DFT results

| formula | system | method | remark | defect level (+3/+2) above EV of a-ZrO₂ [eV] |
|---|---|---|---|---|
| V_O with added H near the a-ZrO₂/a-SiO₂ interface | 1.2 Å from interface 1 on the amorphous ZrO₂ side | hybrid DFT (HSE06) | one site in one model; a metastable level; the passivant doesn't stay bonded at the defect; includes a wider rearrangement of the stack; an unsure charge correction; its depth differs with its charge; this method missed its lab check | 4.98 |
| V_O with added H near the a-ZrO₂/a-Al₂O₃ interface | 1.9 Å from interface 1 on the amorphous Al₂O₃ side | HISS | one site in one model; one charge is only metastable; the passivant doesn't stay bonded at the defect; includes a wider rearrangement of the stack; the same calculation in HSE06 missed its lab check | 6.14 |